Computed values

| crystal | symmetry | method | energy of formation [eV per atom] |
|---|---|---|---|
| MnTe7Se8O32 | P1 | DFT-r2SCAN | -0.9 |